Crystal & Space group & Theory & Volume [Å3/atom] \\
\hline
tetragonal LuScAu2Sn2 & P-4m2 & DFT-PBE & 24 \\